Computed values

Q: What does HSE06 ΔSCF on r2SCAN geometries give for a hafnium substitutional on zirconium next to a magnesium substitutional on zirconium in monoclinic ZrO2 (P21/c, #14) (charge 0, atom: Mg with 7 O at 2.03 to 2.35 Å, part of the defect) (remark: such values missed their lab check, which had only other elements; the frozen core may make Mg's shifts 10 to 20% too large)?
A: The Mg 2p core-level shift with respect to Mg_Zr in the -2 charge state is 0.48 eV.

Task: estimate the r2SCAN+rVV10//rev-vdW-DF2 result for SiH3CH3 adsorbed on the CO-precovered (8.6 nm⁻²), Ni/Si-terminated NiSi(111) surface (surface cell area 1.16 nm²) (remark: the same calculation in rev-vdW-DF2 missed its lab check on clean surfaces; the surface itself rearranges).
Answer: adsorption energy E_ads (negative = bound) -0.37 eV and coverage-induced change in adsorption energy from the clean surface (positive if weaker) 0.05 eV

Task: estimate the RPBE//rev-vdW-DF2 result for the reaction Ru(C2H5)F4* + H* → RuF4* + C2H6* on the Al/Ru-terminated RuAl(110) surface (remark: only an estimate, as no saddle converged).
Answer: E_a relative to separately adsorbed reactants 1.98 eV

Task: estimate the optB88-vdW//rev-vdW-DF2 result for the reaction SiF* → F* + Si* on Si-terminated ZrSi2(021) (axes c < a < b) (remark: the same calculation in rev-vdW-DF2 missed its lab check).
Answer: activation energy from the adsorbed reactant 1.08 eV

Q: What does r2SCAN+rVV10 give for the etch step *Al + *OH + HF(g) + H2O(g) → *Al-F + H2O(g) + H2O(g) (HF turning OH into H2O, with H2O as the proton's relay) on hydroxyl-covered alpha-Al2O3(0001) with 15.3 OH groups per square nanometer in bridging positions (1.37 nm² surface cell) (remark: not checked against measurements; a lower path may exist; a surface atom is also pulled from its site)?
A: The barrier height measured from the adsorbed state is 1.61 eV, the transition-state energy vs. reactants at infinite separation is 0.22 eV and the reverse reaction barrier with the products still adsorbed is 0.36 eV.

Q: What does r2SCAN-D4//ωB97X-D3(BJ) give for the gas-phase ion-pair formation e⁻ + GeCl3(SMe) → GeCl3⁻ + SMe⁺ (rearranged) + e⁻ (remark: not checked against measurements)?
A: The E_th (thermochemical, 0 K) is 7.15 eV.

Task: estimate the ωB97M-V//ωB97X-D3(BJ) result for the homogeneous gas-phase silylation step NbCl5 + Si2Cl6 → Nb(SiCl3)Cl4 + SiCl4.
Answer: Eckart transmission coefficient for the highest-energy transition state at 100 °C 1, Eckart transmission coefficient for the highest-energy transition state at 200 °C 1, Eckart transmission coefficient for the highest-energy transition state at 300 °C 1 and Eckart transmission coefficient for the highest-energy transition state at 400 °C 1

Q: What does transition-state theory on RPBE with PBEsol's prefactor give for a single Hf adatom at a type-A step edge (square microfacet) of Ru(0001) (remark: the same calculation in r2SCAN+rVV10 missed its lab check on barriers; the prefactor is assumed, and may be tenfold off)?
A: The k_ex,down per path (T = 25 °C) is 540000 s⁻¹, the k_ex,down per path (T = 100 °C) is 1.1e+07 s⁻¹, the k_ex,down per path (T = 250 °C) is 3.4e+08 s⁻¹ and the k_ex,down per path (T = 400 °C) is 2.3e+09 s⁻¹.

Task: estimate the LAK + defect scattering theory result for the rearranged configuration of Cl initially on the Ir site in hexagonal Al-Ir compound Al3Ir (P63/mmc, #194) (remark: not checked against measurements; the lattice has imaginary phonons in one or more functionals; may not be converged with the cell's size; a host atom left its site as it relaxed; may depend on the cell's size).
Answer: isotropic average of the dilute-limit defect resistivity per at.% 165 μΩ cm per at.%

Q: What does DD-PBE0 on HSE06 geometries give for a fluorine substitutional on carbon next to a phosphorus substitutional on carbon in 4H-SiC (kk configuration on the C sublattice in 4H, +1 charge state, total spin 1/2, near-C1 symmetry)?
A: The total spin population on the C atoms is 0.25 electrons, the total spin population on the F atoms is 0.06 electrons, the total spin population on the P atoms is 0.02 electrons and the total spin population on the Si atoms is 0.67 electrons.

Task: estimate the HSE06 band edges on the r2SCAN+rVV10 line-up result for wurtzite Al0.67Sc0.33N(0001) grown on Pt(111) and capped with Au(111), under short-circuit conditions (8 cation planes thick, ordered alloy with zigzag chains of the rarer cation, fcc Pt and fcc Au strained to fit the film, abrupt single-domain model, polarized away from the top interface) (remark: this method missed its lab check).
Answer: Schottky barrier for electrons Φ_Bn (P away from the contact) 2.64 eV, electron Schottky barrier height with polarization pointing toward the interface 2.45 eV, hole barrier height for polarization directed away from the interface 1.51 eV and Φ_p (P pointing toward the interface) 1.70 eV

Task: estimate the LAK on r2SCAN geometries result for a Ga atom (bonded to 4 O; 3.17 Å from the defect) at interstitial H (charge -1; as H on metal; nearest metals Zn at 1.6 Å, Zn at 1.8 Å, Ga at 3.2 Å, Ga at 3.4 Å and Zn at 3.5 Å) in a-GaZnO (Ga:Zn = 1:2) (remark: such values missed their lab check; a learned potential made the glass; usually not the lowest form at this charge; includes a lasting rearrangement of the glass).
Answer: C_Q (e²qQ/h) of ⁷¹Ga 23.7 MHz

Task: estimate the PBEsol on r2SCAN+rVV10 geometries result for ferroelectric orthorhombic (Pca2_1) ZrO2(001) sandwiched between CoAl(110) electrodes under short-circuit conditions (thickness 8 cation planes, CsCl-structured CoAl strained in plane to the ferroelectric, atomically sharp interfaces, monodomain, polarization with respect to the cubic fluorite phase) (remark: the same calculation in HSE06 missed its lab check; the electrode is strained by up to 6.5%; sensitive to spin).
Answer: Schottky barrier for electrons Φ_Bn (P away from the contact) 0.91 eV, electron Schottky barrier height with polarization pointing toward the interface 1.96 eV and Φ_p (P pointing toward the interface) 1.89 eV

Q: What does HSE06 give for a fluorine substitutional on oxygen next to a nitrogen substitutional on oxygen in cubic magnesium oxide MgO (Fm-3m, #225) (charge +1, spin 1/2, about C2 symmetry, nucleus: O with 6 Mg at 2.09 to 2.11 Å, 3.02 Å from the atom with the most spin, mean of 2 alike) (remark: the sign means little, as η is near 1)?
A: The ¹⁷O C_Q is 0.13 MHz and the η is 0.95.

Q: What does r2SCAN+rVV10 give for the Ru/o-HfO2/Ru stack in short circuit ((111)-oriented Pca2_1 film, (0001)-oriented metal) (6 cation planes thick, hcp Ru strained to fit the film, abrupt single-domain model, polarization counted from cubic fluorite, with 1/2 H added for each outermost cation at its top interface, polarized toward the top interface) (remark: not checked against measurements; includes any change in the interface's reconstruction)?
A: The H incorporation energy at the interface vs. the stoichiometric interface and H2 at 0 K (uncorrected) is -0.60 eV per H added.

Q: What does HSE06 give for Be on Ga's site next to interstitial Be in wurtzite GaN (P63mc) (in its lowest form at each charge) (remark: not checked against measurements)?
A: The V_rel (q = +1, E_F = VBM) is -1.8 Å^3, the ΔV_rel (q = +1, E_F = E_C) is 4.3 Å^3, the slope of defect formation energy vs. (001) biaxial tensile strain, charge state +1, Fermi level at VBM is 20 meV/%, the dE_f/dε for uniaxial stress ∥ [100] (ε > 0 in tension, q = +1, E_F = E_VBM, min. over orientations) is -6 meV/% and the maximum strain derivative of the defect formation energy over orientations, uniaxial tension along [100], charge state +1, Fermi level at the VBM is 32 meV/%.

Task: estimate the HSE06 result for V_C near the interface of SiO2 on the 4H polytype of SiC, (1-100) face (4-fold Si-coordinated site in 4H-SiC, 3.7 Å away from interface 1) (remark: one site in one model).
Answer: integrated spin density in charge state +1 1 μB, shortest Si-Si distance across the vacancy in charge state +1 3.04 Å and maximum on-site spin moment from Hirshfeld partitioning, on Si, charge state +1 0.39 μB

Q: What does DD-PBE0 give for H_O (one H on an O site) in amorphous In-Al-Zn oxide with In:Al:Zn = 3:1:2 (remark: a learned potential made the glass; not checked against measurements; in r2SCAN it would probably ionise first at some sites)?
A: The standard deviation among sites of the lowest barrier to a single H jump between cations, q = +1 is 0.58 eV and the site-to-site standard deviation of the minimum single-hop barrier from metal-bound H to a hydroxyl, q = +1 is 0.41 eV.

Task: estimate the HSE06 result for a sulfur substitutional on oxygen next to an oxygen-site vacancy in monoclinic HfO2 (3-fold Hf-coordinated O site (mean distance 2.08 Å) and 3-fold Hf-coordinated O site (mean distance 2.08 Å), total magnetic moment 1 μB for q = +3 and 0 μB for q = +2, metastable configuration for q = +3) (remark: it has rearranged away from the named sites; one charge is never the lowest (negative U)).
Answer: triple donor level (+3/+2) above E_v 0.74 eV and triple donor level (+3/+2) below E_c 4.98 eV

Q: What does LAK ΔSCF on r2SCAN geometries give for an O atom (neighbours Ga at 1.88 Å (which has 4 O), Ga at 1.95 Å (5 O), In at 2.18 Å (6 O), Zn at 2.22 Å (5 O); 3.56 Å from the defect) at interstitial H (charge -1; as H on metal; nearest metals Ga at 1.6 Å, Zn at 1.8 Å, Ga at 2.9 Å, Ga at 3.2 Å and In at 3.4 Å) in amorphous In-Ga-Zn-O (In:Ga:Zn = 3:2:1) (remark: not checked against measurements; a learned potential made the glass; usually not the lowest form at this charge; without the cell's charged background, about 0.2 eV higher per unit of positive charge)?
A: The O 1s core-level binding energy shift relative to the O average in the defect-free film is 0.24 eV.

Task: estimate the HSE06 on r2SCAN+rVV10 geometries result for the polar Pca2₁ phase of Hf0.25Zr0.75O2 with 6.25 cat.% Si (zero stress, one Zr23Hf7Si2O64 SQS supercell, coherent switching path through the t-phase) (remark: a more distorted form of the stress-free polar phase is lower).
Answer: computed E_g (at the transition state) 5.56 eV

Task: estimate the RPBE on rescaled r2SCAN geometries result for an additional O atom in a-W2C (one supercell, highest-energy transition state of the easiest percolating path, with W atoms at 1.91, 1.93 and 1.96 Å, ZPE not included) (remark: not checked against measurements; a most stable site has a host atom moved to another place, and a lower one may have been missed; for H in metallic glasses such barriers are mostly above the measured ones; a learned potential made the glass).
Answer: diffusion barrier 3.37 eV

Q: What does r2SCAN+rVV10 give for the W(110)/w-Al0.75Y0.25N(0001)/W(110) capacitor in short circuit (8-cation-plane film, ordering with zigzag chains of the rarer cation, bcc W electrodes strained to the film lattice, single-domain polarization) (remark: not checked against measurements; the electrode is strained by up to 5.4%; an interface reacted)?
A: The fraction of the bulk out-of-plane polarization retained at the center of the film is 103 %.

Q: What does LC-ωPBE-D3(BJ)/SMD//B3LYP-D4 with no outer waters give for the aqueous equilibrium [Sb(OH)6]⁻ + C2H2O4 ⇌ [Sb(C2O4)(OH)4]⁻ + 2 H2O (ligand, in any protonation state: oxalate) (remark: not checked against measurements, and ωB97M-V/SMD's mean absolute error on binding constants is 9.3 log units)?
A: The log_10 K (25 °C) is 12.3.